Relaxed structures from a DFT study of vanadium (V, which isn't a vacancy) on B's site in BAs (F-43m)

They can include metastable forms and reference structures, such as a clean host or a free molecule. Learned potentials proposed many of the starting structures, and made any amorphous part.

A periodic cell (As128B127V, charge -1, net moment 3 μB), relaxed in HSE06:
256
Lattice="-9.5425 9.5425 9.5425 9.5425 -9.5425 9.5425 9.5425 9.5425 -9.5425" pbc="T T T"
As 8.395 8.395 -8.395
B 9.505 7.159 -7.16
B 7.159 9.505 -7.16
As 8.353 5.961 -5.961
As 13.114 5.965 -5.965
As 10.723 8.339 -5.968
As 5.961 8.353 -5.961
As 8.339 10.724 -5.968
As 5.965 13.114 -5.965
B 4.77 4.77 -4.77
B 9.535 4.765 -4.765
B 14.308 4.773 -4.773
B 7.154 7.154 -4.773
B 11.921 7.158 -4.77
B 4.765 9.535 -4.765
B 9.541 9.541 -4.773
B 7.158 11.921 -4.77
B 4.773 14.308 -4.773
As 3.577 3.577 -3.577
As 8.352 3.574 -3.575
As 13.117 3.579 -3.579
As 5.965 5.965 -3.579
As 10.732 5.961 -3.579
As 8.348 8.348 -3.582
As 3.574 8.352 -3.575
As 5.961 10.732 -3.579
As 3.579 13.117 -3.579
B 4.783 2.394 -2.394
B 9.541 2.382 -2.383
B 14.309 2.388 -2.388
B 2.394 4.783 -2.394
B 7.16 4.772 -2.386
B 11.924 4.772 -2.386
B 4.772 7.16 -2.386
B 9.542 7.158 -2.387
B 2.382 9.541 -2.383
B 7.158 9.542 -2.387
B 4.772 11.924 -2.386
B 2.388 14.309 -2.388
As 3.648 1.181 -1.181
As 8.351 1.191 -1.191
As 13.123 1.191 -1.191
As 17.787 1.23 -1.23
As 1.181 3.648 -1.181
As 5.972 3.585 -1.19
As 10.735 3.576 -1.193
As 15.488 3.592 -1.189
As 3.585 5.972 -1.19
As 8.352 5.966 -1.194
As 13.112 5.971 -1.193
As 1.191 8.351 -1.191
As 5.966 8.352 -1.194
As 3.576 10.735 -1.193
As 1.191 13.123 -1.191
As 5.971 13.112 -1.193
As 3.592 15.489 -1.189
As 1.23 17.787 -1.23
V 1.071 1.071 -1.071
B 4.789 -0.022 0.022
B 9.543 0 -0.001
B 14.315 -0.001 0.001
B 7.158 2.384 0.002
B 11.928 2.384 -0.002
B 16.664 2.403 0
B -0.022 4.789 0.022
B 4.794 4.794 0.003
B 9.542 4.769 -0.002
B 14.3 4.783 -0.004
B 2.384 7.158 0.002
B 7.164 7.164 -0.001
B 11.922 7.161 -0.002
B 0 9.543 -0.001
B 4.769 9.542 -0.002
B 2.384 11.928 -0.002
B 7.161 11.922 -0.002
B -0.001 14.315 0.001
B 4.783 14.3 -0.004
B 2.403 16.664 0
B 2.442 2.442 0.079
As 3.566 -1.197 1.197
As 8.351 -1.19 1.19
As 13.124 -1.194 1.194
As 5.971 1.192 1.203
As 10.737 1.19 1.191
As 15.51 1.181 1.203
As -1.197 3.566 1.197
As 3.619 3.619 1.208
As 8.351 3.577 1.193
As 13.121 3.576 1.191
As 1.191 5.971 1.203
As 5.978 5.978 1.195
As 10.734 5.961 1.19
As -1.19 8.351 1.19
As 3.577 8.351 1.193
As 8.352 8.352 1.191
As 1.19 10.737 1.191
As 5.961 10.734 1.19
As -1.194 13.124 1.194
As 3.576 13.121 1.191
As 1.181 15.51 1.203
As 1.23 1.23 1.298
B 4.768 -2.385 2.385
B 9.543 -2.378 2.378
B 14.315 -2.389 2.388
B 2.403 0 2.421
B 7.162 -0.002 2.391
B 11.93 -0.001 2.385
B 0 2.403 2.421
B 4.78 2.386 2.396
B 9.544 2.38 2.382
B 14.313 2.379 2.384
B -2.385 4.768 2.385
B 2.386 4.78 2.396
B 7.16 4.773 2.387
B 11.928 4.766 2.381
B -0.002 7.162 2.391
B 4.773 7.16 2.387
B 9.541 7.151 2.381
B -2.378 9.543 2.378
B 2.38 9.544 2.382
B 7.151 9.541 2.381
B -0.001 11.93 2.385
B 4.766 11.928 2.381
B -2.389 14.315 2.388
B 2.379 14.313 2.384
As 8.348 -3.564 3.564
As 13.121 -3.578 3.577
As 5.962 -1.191 3.58
As 10.736 -1.191 3.576
As 3.592 1.189 3.596
As 8.352 1.192 3.581
As 13.121 1.19 3.581
As 1.189 3.592 3.596
As 5.97 3.58 3.585
As 10.736 3.57 3.572
As -1.191 5.962 3.58
As 3.58 5.97 3.585
As 8.351 5.962 3.58
As 13.123 5.957 3.573
As -3.564 8.348 3.564
As 10.734 8.34 3.571
As 1.192 8.352 3.581
As 5.962 8.351 3.58
As -1.191 10.736 3.576
As 3.569 10.736 3.572
As 8.34 10.734 3.571
As -3.578 13.121 3.577
As 1.19 13.121 3.581
As 5.957 13.123 3.573
B 9.539 -4.748 4.748
B -4.748 9.54 4.748
B 7.155 -2.383 4.77
B 11.929 -2.382 4.77
B 4.783 0.004 4.785
B 9.544 -0.001 4.773
B 2.388 2.388 4.776
B 7.162 2.385 4.777
B 11.928 2.381 4.77
B 0.004 4.783 4.785
B 4.773 4.773 4.776
B 9.547 4.757 4.759
B 11.928 7.146 4.762
B -2.383 7.155 4.77
B 2.385 7.162 4.777
B 7.158 7.158 4.774
B -0.001 9.544 4.773
B 4.757 9.547 4.759
B 9.521 9.521 4.753
B -2.383 11.929 4.77
B 2.381 11.928 4.77
B 7.146 11.928 4.762
As 8.334 -5.924 5.923
As -5.924 8.334 5.923
As 5.957 -3.573 5.962
As 10.733 -3.571 5.957
As 3.576 -1.191 5.963
As 8.349 -1.192 5.965
As 1.191 1.191 5.962
As 5.971 1.193 5.973
As 10.735 1.193 5.966
As -1.191 3.576 5.963
As 3.579 3.579 5.968
As 8.351 3.579 5.966
As 10.731 5.946 5.95
As -3.573 5.957 5.962
As 1.193 5.971 5.973
As 5.965 5.965 5.97
As -1.192 8.349 5.965
As 8.345 8.345 5.977
As 3.579 8.351 5.966
As -3.571 10.733 5.957
As 1.193 10.735 5.966
As 5.946 10.731 5.95
B 9.463 -7.101 7.101
B 9.542 7.122 7.14
B -7.101 9.463 7.101
B 7.122 9.542 7.14
B 7.146 -4.763 7.156
B 4.766 -2.381 7.157
B 9.541 -2.384 7.159
B 2.384 0.001 7.157
B 7.16 0.001 7.162
B 0.001 2.384 7.157
B 4.772 2.386 7.161
B 9.544 2.386 7.158
B -2.381 4.766 7.157
B 2.386 4.772 7.161
B 7.158 4.77 7.163
B -4.763 7.146 7.156
B 0.001 7.161 7.162
B 4.77 7.158 7.163
B -2.384 9.541 7.159
B 2.386 9.544 7.158
As 1.19 -1.191 8.348
As -1.191 1.19 8.348
As 3.576 1.192 8.35
As 1.192 3.576 8.35
As 8.34 -3.571 8.351
As 5.961 -1.19 8.35
As 8.351 1.194 8.352
As 5.961 3.579 8.353
As -1.19 5.961 8.35
As 3.579 5.961 8.353
As 8.339 5.967 8.361
As -3.571 8.34 8.351
As 5.967 8.339 8.361
As 1.194 8.351 8.352
B 7.151 -2.381 9.544
B 0 0 9.541
B 4.769 0.002 9.543
B 2.382 2.382 9.544
B 7.158 2.387 9.543
B 0.002 4.769 9.543
B 4.764 4.764 9.55
B -2.381 7.151 9.544
B 2.387 7.158 9.543
B 7.159 7.159 9.579
As 5.962 -3.58 10.734
As 3.577 -1.194 10.734
As 1.191 1.191 10.734
As 5.966 1.193 10.733
As -1.194 3.577 10.734
As 3.574 3.574 10.732
As -3.58 5.962 10.734
As 1.193 5.966 10.733
As 5.961 5.961 10.732
B 4.773 -2.387 11.925
B 2.384 -0.002 11.927
B -0.002 2.384 11.927
B 4.772 2.386 11.925
B -2.387 4.773 11.925
B 2.386 4.772 11.925
As 3.585 1.19 13.113
As 1.19 3.585 13.113
B 2.394 2.394 14.302
As 1.181 1.181 15.437

A periodic cell (As128B127V, net moment 2 μB), relaxed in DD-r2SCAN (10.7% exact exchange):
256
Lattice="-9.5469 9.5469 9.5469 9.5469 -9.5469 9.5469 9.5469 9.5469 -9.5469" pbc="T T T"
As 8.204 8.205 -8.205
B 9.544 7.109 -7.109
B 7.109 9.544 -7.109
As 8.352 5.931 -5.93
As 5.93 8.352 -5.93
B 4.771 4.771 -4.771
B 9.546 4.751 -4.751
B 7.155 7.156 -4.764
B 4.75 9.546 -4.751
As 3.578 3.578 -3.578
As 8.353 3.568 -3.567
As 13.12 3.584 -3.583
As 5.963 5.963 -3.574
As 10.738 5.964 -3.576
As 3.567 8.354 -3.567
As 8.351 8.352 -3.577
As 5.964 10.739 -3.576
As 3.583 13.121 -3.583
B 4.777 2.387 -2.387
B 9.546 2.38 -2.38
B 14.31 2.391 -2.391
B 2.386 4.777 -2.387
B 7.161 4.771 -2.383
B 11.93 4.775 -2.385
B 4.771 7.162 -2.383
B 9.546 7.16 -2.385
B 2.379 9.547 -2.38
B 7.16 9.547 -2.385
B 4.775 11.931 -2.385
B 2.391 14.311 -2.391
As 3.588 1.193 -1.193
As 8.353 1.19 -1.19
As 13.123 1.195 -1.195
As 1.193 3.588 -1.193
As 5.97 3.582 -1.192
As 10.739 3.579 -1.192
As 3.582 5.97 -1.192
As 8.354 5.968 -1.192
As 1.19 8.354 -1.19
As 5.967 8.355 -1.192
As 3.579 10.739 -1.192
As 1.194 13.124 -1.195
V 0 0 0
B 4.778 0 0
B 9.546 0 0
B 14.314 0 0
B 2.437 2.438 0.003
B 7.161 2.387 0
B 11.932 2.387 0
B -0.001 4.779 0
B 4.795 4.796 0.001
B 9.546 4.773 0
B 2.386 7.162 0
B 7.167 7.167 0
B -0.001 9.547 0
B 4.773 9.547 0
B 2.386 11.932 0
B -0.001 14.315 0
As 3.588 -1.193 1.194
As 8.353 -1.191 1.191
As 13.123 -1.195 1.195
As 5.969 1.195 1.195
As 10.739 1.19 1.191
As 15.505 1.193 1.194
As -1.194 3.588 1.194
As 3.616 3.616 1.195
As 8.354 3.579 1.193
As 13.123 3.582 1.192
As 1.194 5.97 1.195
As 5.979 5.979 1.193
As 10.739 5.968 1.193
As -1.191 8.354 1.191
As 3.579 8.355 1.193
As 8.356 8.356 1.193
As 1.19 10.74 1.191
As 5.967 10.739 1.193
As -1.195 13.124 1.195
As 3.582 13.123 1.192
As 1.193 15.506 1.194
As 1.341 1.342 1.342
B 4.777 -2.387 2.387
B 9.546 -2.38 2.38
B 14.31 -2.391 2.391
B 2.437 0.002 2.438
B 7.161 0 2.387
B 11.932 0 2.387
B 0.002 2.438 2.438
B 4.782 2.391 2.391
B 9.546 2.38 2.38
B 14.316 2.387 2.387
B -2.388 4.777 2.387
B 2.391 4.783 2.391
B 7.163 4.775 2.385
B 11.931 4.771 2.384
B 0 7.162 2.387
B 4.775 7.163 2.385
B 9.547 7.16 2.385
B -2.38 9.547 2.38
B 2.379 9.547 2.38
B 7.16 9.547 2.386
B -0.001 11.932 2.387
B 4.771 11.932 2.384
B -2.392 14.311 2.391
B 2.386 14.316 2.387
As 3.578 -3.578 3.579
As 8.353 -3.568 3.568
As 13.12 -3.584 3.584
As 1.193 -1.193 3.588
As 5.97 -1.192 3.583
As 10.739 -1.192 3.58
As -1.194 1.193 3.588
As 3.616 1.195 3.617
As 8.354 1.192 3.58
As 13.123 1.192 3.583
As -3.579 3.578 3.579
As 1.194 3.616 3.616
As 5.973 3.584 3.584
As 10.739 3.568 3.568
As -1.192 5.97 3.583
As 3.583 5.973 3.584
As 8.355 5.964 3.577
As -3.568 8.354 3.568
As 1.192 8.355 3.58
As 5.964 8.355 3.577
As -1.193 10.739 3.58
As 3.567 10.74 3.568
As -3.584 13.121 3.584
As 1.191 13.123 3.583
B 4.771 -4.771 4.772
B 9.546 -4.751 4.751
B 2.386 -2.387 4.778
B 7.161 -2.384 4.772
B 11.93 -2.385 4.776
B -0.001 0 4.779
B 4.795 0 4.796
B 9.546 0 4.774
B -2.388 2.387 4.778
B 2.391 2.391 4.783
B 7.163 2.385 4.776
B 11.931 2.384 4.772
B -4.772 4.771 4.771
B 0 4.796 4.796
B 4.775 4.776 4.776
B 9.547 4.751 4.751
B -2.384 7.162 4.772
B 2.384 7.163 4.776
B 7.159 7.16 4.77
B -4.751 9.546 4.751
B -0.001 9.547 4.774
B 4.75 9.547 4.751
B -2.386 11.931 4.776
B 2.383 11.932 4.772
As 8.352 -5.931 5.931
As 10.741 5.931 5.931
As -5.931 8.352 5.931
As 5.93 10.742 5.931
As 5.963 -3.574 5.964
As 10.738 -3.576 5.965
As 3.582 -1.192 5.971
As 8.354 -1.192 5.968
As 1.194 1.195 5.97
As 5.979 1.193 5.98
As 10.739 1.192 5.968
As -1.192 3.582 5.971
As 3.583 3.584 5.973
As 8.355 3.576 5.965
As -3.574 5.963 5.964
As 1.193 5.979 5.98
As 5.968 5.969 5.969
As -1.193 8.355 5.968
As 3.576 8.355 5.965
As 8.353 8.354 5.959
As -3.577 10.739 5.965
As 1.192 10.739 5.968
B 9.544 -7.109 7.11
B 9.549 7.109 7.11
B -7.11 9.544 7.11
B 7.109 9.549 7.11
B 7.155 -4.764 7.156
B 4.771 -2.384 7.162
B 9.546 -2.385 7.16
B 2.386 0 7.162
B 7.167 0 7.167
B 0 2.387 7.162
B 4.775 2.385 7.163
B 9.547 2.385 7.16
B -2.384 4.771 7.162
B 2.384 4.775 7.163
B 7.159 4.769 7.16
B -4.765 7.156 7.156
B 0 7.167 7.167
B 4.769 7.16 7.16
B -2.386 9.547 7.16
B 2.385 9.547 7.16
As 8.204 -8.205 8.205
As -8.206 8.205 8.205
As 5.93 -5.931 8.353
As 3.567 -3.568 8.354
As 8.352 -3.577 8.352
As 1.19 -1.191 8.354
As 5.967 -1.192 8.355
As -1.191 1.19 8.354
As 3.579 1.192 8.355
As 8.356 1.193 8.357
As -3.568 3.568 8.354
As 1.192 3.579 8.355
As 5.964 3.576 8.355
As -5.931 5.931 8.352
As -1.193 5.968 8.355
As 3.576 5.964 8.355
As 8.353 5.959 8.354
As -3.578 8.352 8.352
As 1.192 8.356 8.357
As 5.958 8.354 8.354
B 7.109 -7.109 9.545
B 4.75 -4.751 9.547
B 2.379 -2.38 9.547
B 7.16 -2.385 9.547
B -0.001 0 9.547
B 4.773 0 9.547
B -2.38 2.38 9.547
B 2.379 2.38 9.547
B 7.16 2.385 9.547
B -4.751 4.751 9.547
B -0.001 4.773 9.547
B 4.75 4.751 9.548
B -7.11 7.109 9.545
B 7.109 7.109 9.55
B -2.386 7.16 9.547
B 2.385 7.16 9.547
As 5.964 -3.576 10.739
As 3.579 -1.192 10.74
As 1.19 1.19 10.74
As 5.967 1.192 10.739
As -1.193 3.579 10.74
As 3.567 3.568 10.74
As 5.93 5.931 10.742
As -3.577 5.964 10.739
As 1.192 5.968 10.739
B 4.775 -2.385 11.931
B 2.386 0 11.932
B -0.001 2.387 11.932
B 4.771 2.384 11.932
B -2.386 4.775 11.931
B 2.383 4.771 11.932
As 3.583 -3.584 13.121
As 1.194 -1.195 13.124
As -1.195 1.195 13.124
As 3.582 1.192 13.124
As -3.584 3.584 13.121
As 1.191 3.582 13.124
B 2.391 -2.391 14.311
B -0.001 0 14.315
B -2.392 2.391 14.311
B 2.386 2.387 14.317
As 1.193 1.193 15.506

A periodic cell (As128B127V, charge -1, net moment 3 μB), relaxed in DD-r2SCAN (10.7% exact exchange):
256
Lattice="-9.5469 9.5469 9.5469 9.5469 -9.5469 9.5469 9.5469 9.5469 -9.5469" pbc="T T T"
As 8.395 8.396 -8.395
B 9.507 7.163 -7.162
B 7.162 9.508 -7.163
As 8.356 5.962 -5.962
As 13.119 5.967 -5.967
As 10.727 8.343 -5.97
As 5.961 8.357 -5.962
As 8.342 10.728 -5.97
As 5.966 13.12 -5.967
B 4.771 4.772 -4.772
B 9.538 4.766 -4.766
B 14.314 4.775 -4.775
B 7.156 7.157 -4.774
B 11.925 7.161 -4.772
B 4.765 9.539 -4.766
B 9.544 9.546 -4.775
B 7.16 11.926 -4.772
B 4.774 14.315 -4.775
As 3.577 3.579 -3.578
As 8.355 3.576 -3.575
As 13.122 3.58 -3.58
As 5.966 5.967 -3.579
As 10.736 5.964 -3.58
As 3.575 8.356 -3.575
As 8.351 8.352 -3.582
As 5.963 10.737 -3.58
As 3.579 13.123 -3.58
B 4.784 2.395 -2.394
B 9.544 2.383 -2.383
B 14.314 2.388 -2.388
B 2.394 4.786 -2.394
B 7.162 4.774 -2.387
B 11.928 4.774 -2.386
B 4.773 7.163 -2.387
B 9.545 7.161 -2.388
B 2.382 9.545 -2.383
B 7.16 9.546 -2.388
B 4.773 11.929 -2.386
B 2.387 14.315 -2.388
As 3.649 1.181 -1.181
As 8.354 1.191 -1.191
As 13.127 1.191 -1.191
As 17.795 1.23 -1.229
As 5.973 3.587 -1.19
As 10.739 3.578 -1.192
As 15.494 3.593 -1.189
As 1.18 3.651 -1.181
As 3.586 5.975 -1.19
As 8.354 5.968 -1.193
As 13.117 5.973 -1.193
As 1.19 8.355 -1.191
As 5.967 8.355 -1.193
As 10.736 8.355 -1.194
As 3.577 10.74 -1.192
As 8.354 10.738 -1.194
As 1.19 13.128 -1.191
As 5.972 13.118 -1.193
As 3.592 15.496 -1.189
As 1.229 17.797 -1.229
V 1.074 1.076 -1.075
B 4.791 -0.022 0.023
B 9.546 0 0
B 14.321 -0.001 0.002
B 7.16 2.384 0.003
B 11.932 2.385 -0.001
B 16.672 2.403 0
B -0.024 4.792 0.023
B 4.795 4.796 0.004
B 9.545 4.771 -0.001
B 14.305 4.785 -0.003
B 2.383 7.161 0.003
B 7.166 7.167 0
B 11.927 7.163 -0.001
B -0.001 9.548 0
B 4.77 9.546 -0.001
B 2.384 11.934 -0.001
B 7.162 11.928 -0.001
B -0.002 14.322 0.002
B 4.783 14.306 -0.003
B 2.402 16.673 0
B 2.441 2.442 0.083
As 3.567 -1.198 1.199
As 8.354 -1.191 1.192
As 13.129 -1.195 1.196
As 5.973 1.192 1.204
As 10.74 1.191 1.192
As 15.516 1.181 1.204
As -1.2 3.568 1.199
As 3.619 3.62 1.21
As 8.353 3.579 1.195
As 13.126 3.577 1.193
As 1.19 5.974 1.204
As 5.979 5.98 1.196
As 10.738 5.963 1.191
As -1.192 8.355 1.192
As 3.578 8.354 1.195
As 8.355 8.356 1.192
As 1.189 10.741 1.192
As 5.962 10.739 1.191
As -1.196 13.13 1.196
As 3.576 13.127 1.193
As 1.18 15.517 1.204
As 1.229 1.23 1.298
B 4.769 -2.386 2.387
B 9.546 -2.38 2.38
B 14.321 -2.39 2.39
B 2.402 0 2.421
B 7.164 -0.002 2.393
B 11.934 -0.001 2.387
B -0.001 2.403 2.421
B 4.781 2.387 2.399
B 9.547 2.381 2.384
B 14.318 2.379 2.386
B -2.388 4.77 2.387
B 2.385 4.782 2.399
B 7.162 4.775 2.389
B 11.932 4.767 2.383
B -0.003 7.165 2.393
B 4.773 7.163 2.389
B 9.544 7.154 2.382
B -2.381 9.548 2.38
B 2.38 9.548 2.384
B 7.153 9.545 2.382
B -0.002 11.935 2.387
B 4.766 11.933 2.383
B -2.391 14.322 2.391
B 2.378 14.319 2.386
As 8.35 -3.567 3.567
As 13.125 -3.58 3.58
As 5.964 -1.192 3.583
As 10.74 -1.191 3.579
As 3.592 1.189 3.599
As 8.355 1.192 3.584
As 13.126 1.19 3.584
As 1.188 3.593 3.599
As 5.971 3.581 3.588
As 10.739 3.571 3.574
As -1.193 5.965 3.583
As 3.58 5.972 3.588
As 8.353 5.964 3.582
As 13.127 5.959 3.575
As 10.737 8.343 3.573
As -3.568 8.352 3.567
As 1.191 8.356 3.584
As 5.963 8.355 3.582
As -1.193 10.741 3.579
As 3.57 10.74 3.574
As 8.342 10.739 3.573
As -3.581 13.127 3.58
As 1.189 13.127 3.584
As 5.958 13.128 3.575
B 9.543 -4.751 4.751
B 7.157 -2.384 4.773
B 11.933 -2.384 4.773
B 4.783 0.004 4.788
B 9.547 -0.001 4.776
B 2.387 2.388 4.779
B 7.164 2.386 4.78
B 11.932 2.382 4.773
B 0.003 4.785 4.788
B 4.774 4.775 4.78
B 9.55 4.76 4.763
B 11.932 7.149 4.765
B -2.385 7.158 4.773
B 2.385 7.165 4.78
B 7.159 7.16 4.777
B -4.752 9.544 4.751
B -0.002 9.548 4.776
B 9.523 9.525 4.756
B 4.758 9.551 4.763
B -2.385 11.934 4.773
B 2.381 11.934 4.773
B 7.147 11.933 4.765
As 8.337 -5.927 5.928
As -5.928 8.338 5.928
As 5.958 -3.575 5.966
As 10.736 -3.572 5.961
As 3.576 -1.192 5.967
As 8.351 -1.192 5.969
As 1.19 1.191 5.966
As 5.972 1.193 5.976
As 10.739 1.193 5.97
As -1.193 3.577 5.967
As 3.579 3.58 5.972
As 8.354 3.58 5.97
As 10.735 5.949 5.954
As -3.576 5.959 5.966
As 1.192 5.973 5.976
As 5.966 5.967 5.974
As 8.347 8.349 5.979
As -1.194 8.353 5.969
As 3.579 8.355 5.97
As -3.574 10.737 5.961
As 1.192 10.74 5.97
As 5.947 10.736 5.954
B 9.464 -7.105 7.106
B 9.546 7.126 7.145
B -7.106 9.465 7.106
B 7.125 9.547 7.145
B 7.147 -4.765 7.161
B 4.766 -2.382 7.161
B 9.544 -2.385 7.163
B 2.384 0.001 7.161
B 7.162 0.001 7.167
B 0 2.385 7.161
B 4.773 2.387 7.165
B 9.547 2.387 7.162
B -2.383 4.767 7.161
B 2.385 4.774 7.165
B 7.16 4.772 7.168
B -4.766 7.149 7.161
B 0 7.163 7.167
B 4.771 7.161 7.168
B -2.387 9.545 7.163
B 2.385 9.548 7.162
As 8.342 -3.573 8.356
As 5.962 -1.191 8.355
As 3.577 1.193 8.354
As 8.354 1.195 8.357
As 1.192 3.578 8.355
As 5.963 3.58 8.358
As -1.192 5.963 8.355
As 3.579 5.964 8.358
As 8.342 5.97 8.366
As -3.574 8.343 8.356
As 5.969 8.343 8.366
As 1.193 8.355 8.357
B 7.153 -2.382 9.549
B -0.001 0 9.547
B 4.77 0.002 9.548
B 2.382 2.383 9.549
B 7.16 2.388 9.549
B 0 4.771 9.548
B -2.383 7.154 9.549
B 2.387 7.161 9.549
B 4.765 4.766 9.555
B 7.162 7.163 9.586
As 5.963 -3.582 10.74
As 3.578 -1.194 10.74
As 1.19 1.191 10.74
As 5.967 1.194 10.739
As -1.196 3.579 10.74
As 3.574 3.576 10.738
As -3.583 5.964 10.74
As 1.193 5.968 10.739
As 5.961 5.963 10.738
B 4.773 -2.388 11.931
B 2.383 -0.002 11.933
B -0.003 2.384 11.933
B 4.773 2.387 11.931
B -2.39 4.775 11.931
B 2.386 4.774 11.931
As 3.586 1.191 13.12
As 1.189 3.587 13.12
B 2.393 2.395 14.309
As 1.18 1.181 15.444
